DFT results

Calculations on S in place of Co at the Σ3 (112)[11̄0] symmetric tilt boundary of CaF2-structure CoSi₂ (segregation site: most compressed Co, boundary area per solute atom = 1.04 nm²) with r2SCAN meta-GGA (remark: not checked against measurements) yield a segregation energy E_seg (zero: solute substituting in bulk CoSi₂, negative: bound) of 0.75 eV.
Calculations on Zn substituting for Co at the coincidence interface of Si-terminated CoSi₂(111) with Ta-terminated WC-type TaN(0001) (0.86 nm² of interface per solute atom, surface cell ratio 7:12, relative rotation 10.9°, residual TaN strain -2.2% / -2.2%) with DFT (PBEsol) (remark: not checked against measurements; an idealized interface, with no sites tried inside the TaN) yield a segregation energy at the most stable site, relative to a substitutional site in bulk CoSi₂ (negative = favorable segregation) of -0.41 eV.
With DFT (PBEsol), we obtain for Cu on a Si site at the Si-terminated CoSi₂(111)/N-terminated wurtzite AlN(0001̄) coincidence interface (1.10 nm² of interface per solute atom, surface cell ratio 9:13, relative rotation 13.9°, residual AlN strain 0.7% / 0.7%) (remark: not checked against measurements; an idealized interface, with no sites tried inside the AlN) a segregation energy at the most stable site, relative to a substitutional site in bulk CoSi₂ (negative = favorable segregation) of -1.11 eV.
Calculations on Sn substituting for Co at the coincidence interface of Si-terminated CoSi₂(111) with two sheets of graphene (one solute atom per 1.10 nm², matched at 3:7 surface cells, rotated by 10.9°, graphene strained by 0.1% and 0.1%) with rev-vdW-DF2 (remark: not checked against measurements; an idealized interface, with no sites tried inside the graphene) yield a segregation energy at the most stable site, relative to a substitutional site in bulk CoSi₂ (negative = favorable segregation) of -2.59 eV.